Computed values

We ran r2SCAN on the (100) Cs4PbSnZn2 surface (space group Pmmn, orthorhombic) and found that its ionization potential is 1.5 eV.

We ran r2SCAN on the (11-26) Hf6O surface (space group R-3, rhombohedral) and found that its electron work function is 3.5 eV.

We ran r²SCAN+U on Sm4Cu3MoO12 (space group P21/m) and found that its formation enthalpy is -2.6 eV/atom.

We ran r²SCAN+rVV10 on AuKNaSb (space group Pmmn, orthorhombic) and found that its theoretical Kane energy at the minimum direct band gap is 0.02 eV.

We ran r²SCAN+rVV10 on Bi12La2O26Se2Te5 (space group Fmm2, orthorhombic) and found that its incompressibility is 61 GPa.

We ran r²SCAN+U on AgCu2NaO4 (space group P-1, triclinic) and found that its theoretical band gap is 0.2 eV.

We ran r2SCAN on the (201) L10 AlMn surface and found that its electron work function is 4.3 eV.

We ran r²SCAN+rVV10 on CdZnHf2N4 (space group R3m) and found that its formation enthalpy is -1.0 eV/atom.

When GaInLi2P4Zn2 (space group P-4m2, tetragonal) is calculated with HSE06, the theoretical band gap is 1.5 eV.

When Cl6TiV2 (space group P-31m, trigonal) is calculated with r²SCAN+U+rVV10 (remark: the magnetic order is undecided), the maximum magnetic moment on an individual atom is 2.49 Bohr magnetons, the saturation magnetic polarisation Js is 0.23 T and the E(lowest non-FM order) − E(FM) is -36 meV per magnetic atom.

We ran the Boltzmann equation for a metal (on r²SCAN's electron-phonon coupling, with PBEsol's spin-orbit correction) on TaV2P (space group Cmcm) and found that its electron mean free path λ at 300 K (r2SCAN, with any SOC correction) is 5.4 nm, its electron-phonon resistivity ρe-ph at T = 300 K is 33.03 μΩ-cm, its 300 K resistivity of 8-nm-wide square nanowires from r2SCAN, corrected for spin-orbit interaction where applicable is 49.5 μΩ-cm, its r2SCAN Drude scattering time τ of electrons at 300 K, including any SOC correction is 13.4 fs, its resistivity anisotropy ρ_max/ρ_min (r2SCAN, with any spin-orbit correction) is 1.08 and its r2SCAN electron-phonon resistivity at 300 K in the lowest-resistivity direction, including any SOC correction is 31.60 μΩ-cm.

We ran r²SCAN+U on Cs12Cu5O24V6 (space group P-1, triclinic) and found that its shear elastic modulus is 9 GPa and its Young's modulus E is 23 GPa.

When the (110) surface of delta′-LiAl3 (space group Pm-3m) is calculated with r2SCAN, the surface energy per unit area is 0.9 J/m2.

We ran r²SCAN+rVV10 on Cs2Rb3SnP3 (space group P21/c) and found that its density ρ is 3.89 g/cm^3, its E_compound − E_competing phases is 17 meV/atom and its cohesive energy per atom is 2.51 eV/atom.

When BNb5Ti2 (space group Cmcm, orthorhombic) is calculated with r2SCAN, the formation enthalpy is -0.2 eV/atom.

We ran r2SCAN on B2SiTaW4 (space group I4/mcm, tetragonal) and found that its density ρ is 15.62 g/cm^3, its cohesive energy per atom is 7.47 eV/atom and its D(EF) is 0.47 per eV per atom.

When HfTa3Nb4 (space group Im-3m) is calculated with isotropic Eliashberg theory in r²SCAN, the superconducting transition temperature from isotropic Eliashberg theory is 15.3 K.

When LuMn4CuBe9As10 (space group Cm) is calculated with r2SCAN, the density ρ is 5.35 g/cm^3, the E_compound − E_competing phases is 44 meV/atom and the cohesive energy per atom is 3.71 eV/atom.

We ran r2SCAN on LiPd2Ru9 (space group P-6m2, hexagonal) (spin-orbit: if heavy) and found that its 300 K resistivity of 8-nm-wide square nanowires from r2SCAN, corrected for spin-orbit interaction where applicable is 13.8 μΩ-cm.

We ran r2SCAN on the (110) Cs2O3Sn surface (space group C2/m, monoclinic) and found that its surface energy per unit area is 0.2 J/m2.

When the (01-1) C7H12 surface (space group P-1, triclinic) is calculated with r²SCAN+rVV10, the surface energy per unit area is 0.1 J/m2.

We ran r2SCAN on O6Pd2Ti (space group C2/m, monoclinic) and found that its incompressibility is 173 GPa.

We ran r2SCAN on C3Hf2Nb (space group P-3m1, trigonal) and found that its net spin moment is 0.0 μB per atom.

We ran r2SCAN on Ir2Li2NiZn (space group Amm2, orthorhombic) and found that its net spin moment is 0.0 μB per atom.